Simulation summary

MgLiAgO2 (C2/m) / hybrid DFT (HSE06) / average distance from the Ag site to its 18 nearest neighbors: 2.883 Å